Compound; Space group; Theory; Remark; ΔE_f [eV atom⁻¹]
monoclinic Pt3Co5Si8; Cm, No. 8; DFT-PBEsol; doubtful: it includes the strain energy of another functional's geometry; -0.69
trigonal LaTiBiO6; P312, No. 149; DFT-PBE; -; -2.34